| formula | symmetry | theory | average volume per atom [A^3/atom] |
|---|---|---|---|
| 1212-type TlBa2YCu2O7 | - | r²SCAN+U | 14 |
| Au1 Cs2 S4 V1 | Fddd | r²SCAN+rVV10 | 29 |
| Br1 Cl1 Rb1 | I4/mmm | r²SCAN+rVV10 | 35 |
| Zr5Bi3N | P63/mcm | r²SCAN | 21 |